First-principles data

sinoite (disilicon dinitride oxide) | r²SCAN with the gap of HSE06, with independent particles | highest principal refractive index at 532 nm: 1.81
GaAl2P3 (Cc) | r²SCAN with the gap of HSE06, with independent particles | highest principal refractive index at 532 nm: 3.05
ZnGa2GeN4 (I-42m), gap: G0W0, wavelength: 532, height: 106 | r²SCAN with the gap of G0W0@r²SCAN, with independent particles | highest principal refractive index at 532 nm: 2.31
Li4Sr3Si2N6 (C2/m) | r²SCAN with the gap of HSE06, with independent particles | highest principal refractive index at 532 nm: 2.27
lithium metatantalate (Pnma) | r²SCAN with the gap of HSE06, with independent particles | highest principal refractive index at 532 nm: 2.28
Zn3Al2Te6 (C2), gap: G0W0, wavelength: 532, height: 106 | r²SCAN with the gap of G0W0@r²SCAN, with independent particles | highest principal refractive index at 532 nm: 2.92